amorphous Al2O3 with 7.2 OH per nm², surface Al atom (bonded to 5 O, and to O of the adsorbate; 1.9 Å below the adsorbate-free surface's top heavy atom) beside intact adsorbed SiPh(OMe)3, coverage 0.45 per nm² by HSE06 ΔSCF on r²SCAN+rVV10 geometries (remark: its lab check passed, but had no case like this; one small patch, and a learned potential made the glass; the surface is metastable, as it has a lower form) -> aluminum 2p3/2 core-electron binding energy shift (ΔCEBE) from the same level in the substrate 0.79 eV
partially F-terminated AlN(0001) (three F to every four top Al atoms), surface Al atom (bonded to 3 N, and to Cl of the adsorbate; 1.8 Å below the adsorbate-free surface's top heavy atom) beside intact adsorbed AlMe2Cl, adsorption density 1.00 nm⁻² by HSE06 ΔSCF on r²SCAN+rVV10 geometries (remark: its lab check passed, but had no case like this; the slab has an unscreened polarization field; the slab's own field lowers the top's lines by roughly 0.55 eV against the substrate's; at best metastable, as a reacted form is lower; a bond of the surface opens) -> aluminum 2p3/2 core-electron binding energy shift (ΔCEBE) from the same level in the substrate 0.34 eV